Calculations on the (110) surface of YScAgCu (F4̄3m, cubic) (d_slab = 9.7 Å) with rev-vdW-DF2 yield a vacuum work function of 3.56 eV.
Calculations on an I-for-Te substitution (site 2 of 2) in a sheet of ordered MoS₁.₄Se₀.₂Te₀.₄ (with 25% iodine) with WC (remark: doubtful) yield a vacuum work function of 4.30 eV.
With DFT (r2SCAN), we obtain for a slab cut parallel to the (101̄0) plane of iron diboride (about 10 Å thick, with ruthenium in place of the outermost iron) a vacuum work function of 4.68 eV.
With DFT (PBEsol), we obtain for the (100) surface of Ni₃Cu₂Al₅ (Cmmm, orthorhombic) (d_slab = 8.1 Å) a vacuum work function of 4.74 eV.
Calculations on the (100) surface of LaTiAlGe₂ (I4̄m2, tetragonal) (d_slab = 8.1 Å) with hybrid DFT (HSE06) (remark: doubtful: this k-mesh is coarse for a metal) yield a vacuum work function of 3.76 eV.
Calculations on the (101̄0) surface of TiRhAs (P6̄2m, hexagonal) (d_slab = 11.1 Å) with DFT (r2SCAN) yield a vacuum work function of 3.90 eV.
Calculations on the (101) surface of Ba₂La₄Sb₃O₂ (I4/mmm, tetragonal) (d_slab = 4.8 Å) with WC yield a vacuum work function of 1.17 eV.
Calculations on a (010) film of BaIr2Sn2 (about 12 Å thick (on the ordered crystal's own axes), with Ge for the outermost Sn) with hybrid DFT (HSE06) yield a vacuum work function of 3.78 eV.
With GAM, we obtain for a P-for-Te substitution (site 3 of 3) in a sheet of ordered Sb₂S₀.₅Te₂.₅ (1 out of 10) (remark: doubtful) a vacuum work function of 4.94 eV.
Calculations on a slab cut parallel to the (100) plane of FeRh₂Ge (roughly 8 angstroms thick, using the ordered phase's crystallographic axes, outermost iron atoms replaced by cobalt) with DFT (r2SCAN) yield a vacuum work function of 4.72 eV.
With vdW-DF, we obtain for the (100) surface of ScMnPt2 (I4/mmm) (4.1 Å film) a vacuum work function of 3.73 eV.
With DFT-LDA, we obtain for the (101̄0) surface of Y₃NiSn₅ (P6̄2m, hexagonal) (d_slab = 13.3 Å) a vacuum work function of 3.55 eV.
Calculations on the (110) surface of ZrIrPdAl (F4̄3m, cubic) (d_slab = 4.5 Å) with HLE17 yield a vacuum work function of 4.17 eV.
Calculations on the (001) surface of CmAs (Fm3̄m, cubic) (d_slab = 11.6 Å) with DFT (PBEsol) yield a vacuum work function of 3.84 eV.
With vdW-DF2, we obtain for the (001) surface of Cu3ZnAl2 (Imma) (6.3 Å film) a vacuum work function of 4.83 eV.
Calculations on the (0001) surface of Ta3Mo4 (R-3m) (6.5 Å film) with DFT (r2SCAN) yield a vacuum work function of 3.73 eV.
Calculations on the (311) surface of L12 Fe₃Ga (d_slab = 4.3 Å) with DFT (PBEsol) yield a vacuum work function of 4.60 eV.
Calculations on the (100) surface of CuIn₂AsSe₂ (I4̄m2, tetragonal) (d_slab = 6.3 Å) with GAM yield a vacuum work function of 4.44 eV.
Calculations on the (110) surface of Mg₅Rh₄Pd (P4/mmm, tetragonal) (d_slab = 6.6 Å) with DFT (PBEsol) yield a vacuum work function of 4.43 eV.
Calculations on the (001) surface of Ir6CoGa5 (Immm) (12.7 Å film) with DFT (PBEsol) yield a vacuum work function of 5.11 eV.
Calculations on the (100) surface of TiTaW4 (Cmmm) (8.9 Å film) with TM yield a vacuum work function of 4.79 eV.
Calculations on the (111) surface of Mg6Ga2N (Fm-3m) (5.0 Å film) with hybrid DFT (HSE06) (remark: doubtful) yield a vacuum work function of 3.96 eV.
With DFT (PBEsol), we obtain for the (11-20) surface of Nb3MoAl2C2 (P3m1) (6.1 Å film) a vacuum work function of 3.73 eV.
With DFT-LDA, we obtain for the (010) surface of La₆GeTe₃S₂ (C2/m, monoclinic) (d_slab = 19.3 Å) a vacuum work function of 2.87 eV.
With DFT (r2SCAN), we obtain for the (112̄0) surface of BaIrNiCu (R3m, rhombohedral) (d_slab = 8.4 Å) a vacuum work function of 3.37 eV.
With HSE12s, we obtain for a slab cut parallel to the (111) plane of Pd₆Zn₂B (roughly 9 angstroms thick, using the ordered phase's crystallographic axes, outermost palladium atoms replaced by nickel) a vacuum work function of 4.48 eV.
With hybrid DFT (HSE06), we obtain for the (010) surface of AuAsTe (Cm, monoclinic) (d_slab = 10.0 Å) a vacuum work function of 4.79 eV.
Calculations on the (110) surface of Sc₄ZrRu₅ (P4/mmm, tetragonal) (d_slab = 6.8 Å) with HISS yield a vacuum work function of 4.31 eV.
With DFT (r2SCAN), we obtain for the (110) surface of Hf₃Cu (P4/mmm, tetragonal) (d_slab = 8.8 Å) a vacuum work function of 4.01 eV.
With vdW-DF-cx, we obtain for the (110) surface of MoRh3Al2 (P4/mmm) (8.1 Å film) a vacuum work function of 4.60 eV.
With hybrid DFT (HSE06), we obtain for the (100) surface of ScPd₄Au₃ (I4/mmm, tetragonal) (d_slab = 6.1 Å) a vacuum work function of 4.61 eV.
With DFT (r2SCAN), we obtain for the (112̄0) surface of CaVB₄ (P6/mmm, hexagonal) (d_slab = 9.1 Å) a vacuum work function of 3.33 eV.